With PET-OMat-S (machine-learned potential), we obtain for TiNb₅Co₈Ag₂ (P2/m) a volume of 14.1 A^3/atom.